Ruddlesden-Popper-type Sr5Ti4O13, (001) film at +3% biaxial strain, space group Cmc21, the ideal Ruddlesden-Popper cell's axes a ≤ b | DFT (LDA) (remark: not checked against measurements) | mean Ti polar displacement along the a axis: 0.114 angstrom | site-averaged Ti polar displacement δb: 0.114 angstrom | mean Ti polar displacement ⟨uc⟩: 0.000 angstrom
coherent, periodic (110) multilayer of perovskite-phase SrTiO3 and BaTiO3, 1 and 3 cation planes in turn, stress-free, space group Pm, pseudocubic axes a ≤ b | r²SCAN+rVV10 (remark: not checked against measurements; omits the quantum motion that keeps real SrTiO3 non-polar) | mean Ti polar displacement along the a axis: 0.099 angstrom | site-averaged Ti polar displacement δb: 0.099 angstrom | mean Ti polar displacement ⟨uc⟩: 0.079 angstrom
rutile TiO2 with 1 Ca for Ti and 1 O vacancy in 8 formula units, lowest arrangement found, stress-free, space group Cm, the ideal rutile cell's axes a ≤ b | r²SCAN+rVV10 (remark: not checked against measurements; undoped rutile TiO2 comes out much too soft; includes local shifts around the defects) | mean Ti polar displacement along the a axis: 0.013 angstrom | site-averaged Ti polar displacement δb: 0.013 angstrom | mean Ti polar displacement ⟨uc⟩: 0.005 angstrom | ionic polarization calculated from formal charges: 1.3 μC cm⁻²
tin-alloyed rutile TiO2 containing 1 Sn in place of Ti per 8 formula units, (101) epi layer, fully strained to RuO2, sp. gr. P1, a, b, c directions of the ideal rutile cell | DFT-PBEsol (remark: not checked against measurements; functionals disagree on whether it's polar; for one orientation of the dopants; undoped rutile TiO2 comes out much too soft; includes local shifts around the defects) | mean Ti polar displacement along the a axis: 0.029 angstrom | site-averaged Ti polar displacement δb: 0.019 angstrom | mean Ti polar displacement ⟨uc⟩: 0.013 angstrom
rutile-structured TiO2 with Ti-site co-substitution of 1 Ga and 1 P per 8-f.u. supercell, lowest-energy configuration in the search, zero-stress geometry, symmetry Cm, a ≤ b along the parent rutile axes | r²SCAN+rVV10 (remark: not checked against measurements; functionals give different space groups; undoped rutile TiO2 comes out much too soft; includes local shifts around the defects) | mean Ti polar displacement along the a axis: 0.019 angstrom | site-averaged Ti polar displacement δb: 0.019 angstrom | mean Ti polar displacement ⟨uc⟩: 0.027 angstrom
perovskite SrTiO3 with 4 Ca for Sr in 8 formula units, one quasi-random cell, (110) film at +2% biaxial strain, space group P1, pseudocubic axes a ≤ b | r²SCAN+rVV10 (remark: not checked against measurements; the perovskite cell's tilts and polarity may come from its cation order; for one orientation of the dopants; omits the quantum motion that keeps real SrTiO3 non-polar; includes local shifts around the defects) | mean Ti polar displacement along the a axis: 0.044 angstrom | site-averaged Ti polar displacement δb: 0.158 angstrom | mean Ti polar displacement ⟨uc⟩: 0.075 angstrom
Be/F co-substituted anatase TiO2 with 1 Be on the Ti sublattice and 2 F on the O sublattice per 16 f.u., most stable of the configurations tested, unstressed, P1 space group, axes in the ideal anatase setting with a ≤ b | r²SCAN+rVV10 (remark: not checked against measurements; includes local shifts around the defects) | mean Ti polar displacement along the a axis: 0.002 angstrom | site-averaged Ti polar displacement δb: 0.010 angstrom | mean Ti polar displacement ⟨uc⟩: 0.010 angstrom
Al-doped rutile TiO2 with 2 Al replacing Ti and 1 O vacancy per 16 formula units, lowest-energy configuration found, (100) film under +2% biaxial strain, space group P1, ideal rutile axes | DFT-PBEsol (remark: not checked against measurements; the rutile cell can't hold a distortion that may lower it; undoped rutile TiO2 comes out much too soft; includes local shifts around the defects) | mean Ti polar displacement along the a axis: 0.038 angstrom | site-averaged Ti polar displacement δb: 0.043 angstrom | mean Ti polar displacement ⟨uc⟩: 0.077 angstrom
rutile TiO2, (100) film at +3% biaxial strain, space group Pnn2, the ideal rutile cell's axes | DFT (LDA) (remark: not checked against measurements; undoped rutile TiO2 comes out much too soft) | mean Ti polar displacement along the a axis: 0.000 angstrom | site-averaged Ti polar displacement δb: 0.000 angstrom | mean Ti polar displacement ⟨uc⟩: 0.107 angstrom
perovskite-type CaTiO3 co-doped on the Ti sublattice with 1 Sc and 1 Ta per 8 formula units, most stable configuration found, fully relaxed, P1 symmetry, pseudocubic a ≤ b ≤ c | DFT-PBEsol (remark: not checked against measurements; includes local shifts around the defects) | mean Ti polar displacement along the a axis: 0.019 angstrom | site-averaged Ti polar displacement δb: 0.003 angstrom | mean Ti polar displacement ⟨uc⟩: 0.064 angstrom
perovskite SrTiO3 with 1 In for Ti and 1 F for O in 8 formula units, lowest arrangement found, stress-free, space group P1, pseudocubic axes a ≤ b ≤ c | DFT-PBEsol (remark: not checked against measurements; omits the quantum motion that keeps real SrTiO3 non-polar; includes local shifts around the defects) | mean Ti polar displacement along the a axis: 0.052 angstrom | site-averaged Ti polar displacement δb: 0.064 angstrom | mean Ti polar displacement ⟨uc⟩: 0.069 angstrom
perovskite-type SrTiO3 incorporating 1 Sc on the Ti sublattice and 1 H in the interstices per 8 formula units, most stable configuration found, fully relaxed, P1 symmetry, pseudocubic a ≤ b ≤ c | r²SCAN+rVV10 (remark: not checked against measurements; omits the quantum motion that keeps real SrTiO3 non-polar; includes local shifts around the defects) | mean Ti polar displacement along the a axis: 0.025 angstrom | site-averaged Ti polar displacement δb: 0.020 angstrom | mean Ti polar displacement ⟨uc⟩: 0.084 angstrom
perovskite SrTiO3 with 1 Al for Ti and 1 F for O in 4 formula units, lowest arrangement found, stress-free, space group P4, pseudocubic axes a ≤ b ≤ c | r²SCAN+rVV10 (remark: not checked against measurements; omits the quantum motion that keeps real SrTiO3 non-polar; includes local shifts around the defects) | mean Ti polar displacement along the a axis: 0.000 angstrom | site-averaged Ti polar displacement δb: 0.000 angstrom | mean Ti polar displacement ⟨uc⟩: 0.100 angstrom
zirconium-alloyed rutile TiO2 containing 6 Zr in place of Ti per 8 formula units, Cm (No. 8), one SQS, σij = 0, ideal rutile frame with a ≤ b | r²SCAN+rVV10 (remark: not checked against measurements; undoped rutile TiO2 comes out much too soft; includes local shifts around the defects) | mean Ti polar displacement along the a axis: 0.106 angstrom | site-averaged Ti polar displacement δb: 0.106 angstrom | mean Ti polar displacement ⟨uc⟩: 0.010 angstrom
rutile TiO2/SnO2 (100) superlattice, 1 and 1 cation planes in turn, stress-free, space group Cmm2, the ideal rutile cell's axes | r²SCAN+rVV10 (remark: not checked against measurements; undoped rutile TiO2 comes out much too soft) | mean Ti polar displacement along the a axis: 0.000 angstrom | site-averaged Ti polar displacement δb: 0.000 angstrom | mean Ti polar displacement ⟨uc⟩: 0.113 angstrom
anatase TiO2:Al,V (1 Al and 1 V at Ti sites, 16-formula-unit cell), most stable of the configurations tested, unstressed, P1 space group, axes in the ideal anatase setting with a ≤ b | r²SCAN+rVV10 (remark: not checked against measurements; includes local shifts around the defects) | mean Ti polar displacement along the a axis: 0.007 angstrom | site-averaged Ti polar displacement δb: 0.002 angstrom | mean Ti polar displacement ⟨uc⟩: 0.008 angstrom
perovskite SrTiO3 with 2 Sc for Ti and 1 O vacancy in 4 formula units, lowest arrangement found, stress-free, space group Cm, pseudocubic axes a ≤ b ≤ c | r²SCAN+rVV10 (remark: not checked against measurements; omits the quantum motion that keeps real SrTiO3 non-polar; includes local shifts around the defects) | mean Ti polar displacement along the a axis: 0.000 angstrom | site-averaged Ti polar displacement δb: 0.140 angstrom | mean Ti polar displacement ⟨uc⟩: 0.092 angstrom | ionic polarization calculated from formal charges: 16.3 μC cm⁻²
In/Sb co-substituted anatase TiO2 with 1 In and 1 Sb on the Ti sublattice per 8 f.u., most stable of the configurations tested, unstressed, P1 space group, axes in the ideal anatase setting with a ≤ b | DFT (LDA) (remark: not checked against measurements; includes local shifts around the defects) | mean Ti polar displacement along the a axis: 0.009 angstrom | site-averaged Ti polar displacement δb: 0.006 angstrom | mean Ti polar displacement ⟨uc⟩: 0.007 angstrom
rutile TiO2 with 2 Sc for Ti and 1 O vacancy in 8 formula units, lowest arrangement found, stress-free, space group Imm2, the ideal rutile cell's axes a ≤ b | DFT-PBEsol (remark: not checked against measurements; undoped rutile TiO2 comes out much too soft; includes local shifts around the defects) | mean Ti polar displacement along the a axis: 0.057 angstrom | site-averaged Ti polar displacement δb: 0.057 angstrom | mean Ti polar displacement ⟨uc⟩: 0.000 angstrom | ionic polarization calculated from formal charges: 8.0 μC cm⁻²
perovskite-type SrTiO3 co-doped on the Ti sublattice with 1 Y and 1 Nb per 4 formula units, most stable configuration found, fully relaxed, P1 symmetry, pseudocubic a ≤ b ≤ c | DFT-PBEsol (remark: not checked against measurements; omits the quantum motion that keeps real SrTiO3 non-polar; includes local shifts around the defects) | mean Ti polar displacement along the a axis: 0.131 angstrom | site-averaged Ti polar displacement δb: 0.142 angstrom | mean Ti polar displacement ⟨uc⟩: 0.083 angstrom
Al-doped rutile TiO2 with 2 Al replacing Ti and 1 O vacancy per 16 formula units, (110) film held at 50% of the full epitaxial strain for a SnO2 substrate, most favorable configuration found, Cm (No. 8), ideal rutile coordinate system with a ≤ b | DFT-PBEsol (remark: not checked against measurements; the rutile cell can't hold a distortion that may lower it; for one orientation of the dopants; undoped rutile TiO2 comes out much too soft; includes local shifts around the defects) | mean Ti polar displacement along the a axis: 0.036 angstrom | site-averaged Ti polar displacement δb: 0.036 angstrom | mean Ti polar displacement ⟨uc⟩: 0.105 angstrom
Ba-site-substituted BaTiO3 in the perovskite structure (2 Ca per 8 f.u.), 1 SQS cell, unstressed, sp. gr. P4mm, apc ≤ bpc ≤ cpc | r²SCAN+rVV10 (remark: not checked against measurements; the perovskite cell's tilts and polarity may come from its cation order; includes local shifts around the defects) | mean Ti polar displacement along the a axis: 0.000 angstrom | site-averaged Ti polar displacement δb: 0.000 angstrom | mean Ti polar displacement ⟨uc⟩: 0.182 angstrom
coherent, periodic (001) multilayer of perovskite-phase SrTiO3 and SrHfO3, 1 and 1 cation planes in turn, stress-free, space group Pc, pseudocubic axes a ≤ b | DFT (LDA) (remark: not checked against measurements; its symmetry isn't settled; omits the quantum motion that keeps real SrTiO3 non-polar) | mean Ti polar displacement along the a axis: 0.085 angstrom | site-averaged Ti polar displacement δb: 0.085 angstrom | mean Ti polar displacement ⟨uc⟩: 0.008 angstrom
TiO2 (anatase, 8 f.u. cell, 1 Si in place of Ti), (001) film at -2% biaxial strain, space group P2, the ideal anatase cell's axes a ≤ b | DFT (LDA) (remark: not checked against measurements; includes local shifts around the defects) | mean Ti polar displacement along the a axis: 0.001 angstrom | site-averaged Ti polar displacement δb: 0.001 angstrom | mean Ti polar displacement ⟨uc⟩: 0.000 angstrom | ionic polarization calculated from formal charges: 0.4 μC cm⁻²
perovskite SrTiO3 with 4 Zr for Ti in 8 formula units, one quasi-random cell, stress-free, space group Cc, pseudocubic axes a ≤ b ≤ c | DFT-PBEsol (remark: not checked against measurements; omits the quantum motion that keeps real SrTiO3 non-polar; includes local shifts around the defects) | mean Ti polar displacement along the a axis: 0.065 angstrom | site-averaged Ti polar displacement δb: 0.090 angstrom | mean Ti polar displacement ⟨uc⟩: 0.090 angstrom
anatase TiO2 with 1 Ga for Ti and 1 interstitial H in 16 formula units, lowest arrangement found, stress-free, space group P1, the ideal anatase cell's axes a ≤ b | DFT (LDA) (remark: not checked against measurements; includes local shifts around the defects) | mean Ti polar displacement along the a axis: 0.009 angstrom | site-averaged Ti polar displacement δb: 0.006 angstrom | mean Ti polar displacement ⟨uc⟩: 0.014 angstrom | ionic polarization calculated from formal charges: 2.1 μC cm⁻²
Ruddlesden-Popper-type Ca3Ti2O7, (001) film at -2% biaxial strain, space group Cmc21, the ideal Ruddlesden-Popper cell's axes a ≤ b | r²SCAN+rVV10 (remark: not checked against measurements) | mean Ti polar displacement along the a axis: 0.012 angstrom | site-averaged Ti polar displacement δb: 0.012 angstrom | mean Ti polar displacement ⟨uc⟩: 0.000 angstrom
TiO2:La,H (rutile, 2 La_Ti + 2 H_i in 8 f.u.), lowest-energy configuration found, relaxed to zero stress, space group P1, parent rutile axes with a ≤ b | DFT-PBEsol (remark: not checked against measurements; the rutile cell is probably only metastable; the rutile cell is partly reconstructed; functionals disagree on whether it's polar; undoped rutile TiO2 comes out much too soft; includes local shifts around the defects) | mean Ti polar displacement along the a axis: 0.032 angstrom | site-averaged Ti polar displacement δb: 0.034 angstrom | mean Ti polar displacement ⟨uc⟩: 0.082 angstrom
perovskite BaTiO3 with 1 Ti for Ba and 1 Ba vacancy in 8 formula units, lowest arrangement found, stress-free, space group Pm, pseudocubic axes a ≤ b ≤ c | r²SCAN+rVV10 (remark: not checked against measurements; includes local shifts around the defects) | mean Ti polar displacement along the a axis: 0.000 angstrom | site-averaged Ti polar displacement δb: 0.058 angstrom | mean Ti polar displacement ⟨uc⟩: 0.438 angstrom
rutile TiO2 with 2 Y for Ti and 1 O vacancy in 8 formula units, lowest arrangement found, stress-free, space group Imm2, the ideal rutile cell's axes a ≤ b | DFT (LDA) (remark: not checked against measurements; undoped rutile TiO2 comes out much too soft; includes local shifts around the defects) | mean Ti polar displacement along the a axis: 0.076 angstrom | site-averaged Ti polar displacement δb: 0.076 angstrom | mean Ti polar displacement ⟨uc⟩: 0.000 angstrom | ionic polarization calculated from formal charges: 9.7 μC cm⁻²
TiO2:La,H (rutile, 1 La_Ti + 1 H_i in 8 f.u.), lowest-energy configuration found, relaxed to zero stress, space group P1, parent rutile axes with a ≤ b | DFT (LDA) (remark: not checked against measurements; the rutile cell is partly reconstructed; undoped rutile TiO2 comes out much too soft; includes local shifts around the defects) | mean Ti polar displacement along the a axis: 0.026 angstrom | site-averaged Ti polar displacement δb: 0.039 angstrom | mean Ti polar displacement ⟨uc⟩: 0.015 angstrom | ionic polarization calculated from formal charges: 7.7 μC cm⁻²
tin-alloyed rutile TiO2 containing 1 Sn in place of Ti per 8 formula units, (110) film at +2% biaxial strain, space group Cm, the ideal rutile cell's axes a ≤ b | r²SCAN+rVV10 (remark: not checked against measurements; undoped rutile TiO2 comes out much too soft; includes local shifts around the defects) | mean Ti polar displacement along the a axis: 0.024 angstrom | site-averaged Ti polar displacement δb: 0.024 angstrom | mean Ti polar displacement ⟨uc⟩: 0.033 angstrom